Calculated properties

compound, symmetry, method, density of states within about 0.4 eV of the Fermi level [states/eV per atom]
tetragonal Nb5Se4, #87, PBEsol+U+SOC, 0.548